Compound & Symmetry & System & Theory & Remark & Result & experiment \\
\hline
MgSc3Ru2 & P4/mmm & Ag substituting for Mg, 25% Ag & WC & - & density of states within about 0.4 eV of the Fermi level 0.563 states/eV per atom & - \\
MoNi2Si2 & P4/mbm & Sb substituting for Si, 1 in 12 & r²SCAN+SOC & doubtful: it includes the strain energy of another functional's geometry & substitution energy 2.67 eV & - \\
ZrTiNbN₃ & I4mm, tetragonal & - & LDA & - & density of states within about 0.4 eV of the Fermi level 0.387 states/eV per atom & - \\
Y₃Au₂Ge₄ & C2/m, monoclinic & - & HSE06 & - & density of states within about 0.2 eV of the Fermi level 0.298 states/eV per atom & - \\
zincblende ZnSe & F4̄3m, cubic & Fe_Zn, 1 out of 27 & DD-r²SCANH & doubtful & calculated widest gap near the Fermi level 2.770 eV & undoped ZnSe (F-43m): band gap = 2.8 eV (bulk) \\
PbSnPo₂ (112̄0) surface & R3̄m, rhombohedral & t_film = 4.6 Å & MS0 & - & calculated band gap 0.52 eV & - \\
RhMnSe4 & P2/m & - & r²SCAN+rVV10 & - & volume 20.0 Å³/atom & - \\
Rb₂ZnAsH & P2₁/m, monoclinic & - & PET-OMat-S (machine-learned potential) & - & shear modulus (Hill average) 9.84 GPa; Young's modulus (Hill average) 24.80 GPa; Poisson's ratio (Hill average) 0.261; longitudinal speed of sound in a polycrystal 2.947 km/s; transverse speed of sound in a polycrystal 1.677 km/s; elastic Debye temperature 179.3 K & - \\
K2NiF4-type Ca₂SiO₄ & - & Mg_Ca, 1 out of 10 & rSCAN & doubtful: it includes the strain energy of another functional's geometry & substitution energy 1.96 eV & - \\
Zn2OS & I-42d & Cl substituting for O, 1 in 10 & r2SCAN & - & lattice constant a 5.013 Å; lattice constant c 10.09 Å; mean distance from the doped site to its 4 nearest neighbours 2.489 Å; change in volume per atom 4.097 % & - \\
RhCo3Ni2Al6 & C2/m & (001) surface, 18.3 Å film & HSE06 & - & density of states within about 0.2 eV of the Fermi level 0.208 states/eV per atom; spin polarisation near the Fermi level 19.94 %; largest spin moment on one atom 1.609 μB & - \\
In₅Ga₃Te₄Se₄ & P3m1, trigonal & I_Se (site 2 of 4), 1 out of 12 & HSE06+D3(BJ) & doubtful: it includes the strain energy of another functional's geometry & substitution energy 0.94 eV & - \\
NbCoNiAl (110) surface & F4̄3m, cubic & t_film = 10.4 Å & LDA & doubtful: it includes the strain energy of another functional's geometry & surface energy 2.24 J/m2 & - \\
CoPtSe₄ & C2/m, monoclinic & - & SG4 & - & calculated band gap 0.00 eV & - \\
Au7Zn2Ga2 & Imm2 & (010) surface, 18.5 Å film & PBEsol & - & work function 4.74 eV & - \\
Ti₇Cu₃Al₄ & P4mm, tetragonal & Nb_Ti (site 3 of 7), Nb doping level: 14.3% & HSE06 & - & density of states within about 0.4 eV of the Fermi level 0.628 states/eV per atom & - \\